First-principles data

crystal	symmetry	theory	result
ordered Sn0.375Si0.375Ge0.25	#8	r2SCAN	D_calc 4.664 g cm⁻³; average nearest-neighbor distance 2.521 angstrom; a 15.58 angstrom; b 4.173 angstrom; c 7.244 angstrom; interaxial angle β in the conventional cell 117.7 degrees
Sb2SiO5	#36	PBEsol	D_calc 5.442 g cm⁻³; average nearest-neighbor distance 1.830 angstrom; a 15.33 angstrom; b 5.265 angstrom; c 5.316 angstrom; average bond length from Sb to its 6 closest atoms 2.321 angstrom